Simulation summary

C in Fd-3m, interstitial Al, charge +2, 1 unpaired electron by DFT-PBEsol (remark: from a small supercell, whose images affect the defect strongly) -> dNN(Al–C) 1.70 Å, radial force constant of the shortest Al–C pair 33.0 eV/Å², 2nd shortest Al-C interatomic distance around Al 1.73 Å, radial Al–C force constant kr (2nd closest neighbouring C atom) 30.6 eV/Å², aluminum–carbon separation for the 3rd to 4th closest neighbouring carbon atoms 1.79 Å, radial force constant per pair for the 3rd to 4th shortest Al–C distances 22.8 eV/Å²